First-principles data

When ZnO (wurtzite), Be content 25% of cation sites ((0001) film, equibiaxial strain -3%, one SQS realization (Zn₃₆Be₁₂O₄₈), lowest unconstrained path found for polarization switching in 48 f.u.) is calculated with HSE06 on r2SCAN+rVV10 geometries, the computed band-gap energy (at the transition state) is 3.35 eV.
We ran ωB97M-V/SMD//B3LYP-D4 on the aqueous cleavage of the Si-Si bond of Si(NH2)3-SiH3 (a cluster model of silicon-rich nitride) by F⁻ (3 further explicit waters, etchant at 1 mol/L, associative path) (remark: this method missed its lab check) and found that its electronic complexation energy (reactant complex minus separated reactants) is -43.8 kJ/mol, its electronic energy of the first transition state (Si-F bond formation) relative to the separated reactants is -17.5 kJ/mol, its Eel(INT1, adduct) − Eel(separated reactants) is -40.5 kJ/mol, its TS2 electronic energy referenced to the free reactants (Si-Si bond-breaking step) is -10.6 kJ/mol, its Eel(INT2, bond cleaved, new group on the center) − Eel(separated reactants) is -42.9 kJ/mol and its electronic energy of TS3 (H transfer) relative to the separated reactants is -6.4 kJ/mol.
When Y on Al's site next to interstitial O in α-Al2O3 (space group R-3c) (charge -1, spin 1/2, about C1 symmetry) is calculated with r2SCAN on HSE06 geometries (remark: this charge is never the stable one), the total spin population on the Al atoms is -0.02 electrons, the total spin population on the O atoms is 1.01 electrons and the total spin population on the Y atoms is 0.01 electrons.
We ran LAK on r2SCAN geometries on an In atom (with a share of the trapped electrons; neighbours O at 2.16, 2.18, 2.22, 2.33 and 2.50 Å; nearest metal In at 2.90 Å; 1.94 Å from the defect) at an O vacancy (charge 0; the missing O was bonded to 3 In; nearest metals In at 1.9 Å, In at 1.9 Å, In at 2.5 Å, In at 3.0 Å and Ga at 3.4 Å) in amorphous In-Ga-Zn oxide (In:Ga:Zn = 3:2:1) (remark: such values missed their lab check, which had only other elements; a learned potential made the glass) and found that its ¹¹⁵In quadrupolar coupling constant C_Q is -223 MHz and its EFG asymmetry parameter η is 0.58.